## BaV6O11 (P63/mmc, hexagonal)
r²SCAN+D3 results
spin contribution to the V magnetic moment: 1.36 Bohr magnetons

## Rh2VSn (I4/mmm, tetragonal)
optB86b-vdW results
spin contribution to the V magnetic moment: 1.08 Bohr magnetons

## alpha-VIr (Cmmm, orthorhombic)
r²SCAN0 results
spin contribution to the V magnetic moment: 0.96 Bohr magnetons

## NaVSi2O6 (C2/c)
HSEsol results
spin contribution to the V magnetic moment: 1.50 Bohr magnetons